Computed values

Compound & Symmetry & Case & Theory & Remark & Result \\
\hline
W4MoCAs4 & P3m1 & -2.25% biaxial strain in the (11-20) plane, other dimensions held & LAK & - & mean density of states in a window of roughly ±0.2 eV centred on E_F 0.323 states/eV per atom \\
ScTiCo4 & F-43m & - & WC & - & mean density of states in a window of roughly ±0.2 eV centred on E_F 1.075 states/eV per atom \\
GaInAsSb & C2/m & - & PBEsol & - & mean density of states in a window of roughly ±0.2 eV centred on E_F 0.370 states/eV per atom; mean magnitude of the group velocity on the Fermi surface 10.46 10⁵ m/s \\
Mn₂SnS₄ & Cmmm, #65 & -1.2% isotropic strain within the (001) plane & WC & doubtful & mean density of states in a window of roughly ±0.2 eV centred on E_F 0.099 states/eV per atom \\
rock-salt SiC & - & - & LDA & - & mean density of states in a window of roughly ±0.2 eV centred on E_F 0.128 states/eV per atom; relative energy E_rel (reference: P3m1 structure) 719.6 meV per atom \\
tetragonal TaRu & - & - & PBEsol & - & mean density of states in a window of roughly ±0.2 eV centred on E_F 0.964 states/eV per atom; mean magnitude of the group velocity on the Fermi surface 5.089 10⁵ m/s \\
SrCaFe₂O₆ & P4/mmm, #123 & - & LDA & - & mean density of states in a window of roughly ±0.2 eV centred on E_F 0.234 states/eV per atom; spin polarization near the Fermi level -32.23 %; maximum site-projected spin moment 2.636 μ_B \\
fcc ScH₂ & - & +3% isotropic strain within the (001) plane & PBEsol & - & mean density of states in a window of roughly ±0.2 eV centred on E_F 0.244 states/eV per atom; mean magnitude of the group velocity on the Fermi surface 5.486 10⁵ m/s; strain-induced change in total energy 8.702 meV per atom; average in-plane stress (tensile positive) 5.176 GPa \\